First-principles data

Within r2SCAN, vanadium-site La (La<sub>V</sub>) in zircon ScVO<sub>4</sub> (25% La substitution) is found to have a net spin magnetisation per cell of 2 μB and a largest local magnetic moment (spin contribution) of 0.853 μB.